Simulation summary

| formula | case | method | Cl-Al separation at the saddle point (bond formed in the reaction) [Å] | Nb-O separation at the saddle point (bond formed in the reaction) [Å] | niobium-chlorine distance in the transition-state geometry, for the bond that breaks [Å] | lower bound on the barrier's imaginary frequency along the reaction coordinate at the transition state [cm⁻¹] |
|---|---|---|---|---|---|---|
| bare alpha-Al2O3(0001) | ligand transfer O* + NbCl5 → O-NbCl4* + Cl*, which hands Cl to a top Al atom (originally bonded to 3 O), 1.37 nm² supercell | r²SCAN+rVV10 | 2.14 | 2.20 | 3.04 | 88 |